crystal & case & method & remark & net Bader charge of the hafnium atom under attack [e] & Bader charge q(O) of the leaving atom [e] & QTAIM charge of the molecule's attacking H atom [e] & Bader effective charge of the H atom that undergoes transfer [e] \\
\hline
amorphous La2Hf2O7 network & reaction Hf-O + H2 → Hf-H + H-O of one molecule with one Hf-O bond, at one 1.98 Å bond picked for a low transition state, with the attacked Hf bonded to 6 O, and the leaving O to 1 Hf and 2 La at angles of 106° and 128° to the bond, with the molecule beside it, before it reacts & r²SCAN+rVV10 & a learned potential made the glass & 2.57 & -1.33 & -0.02 & -0.02 \\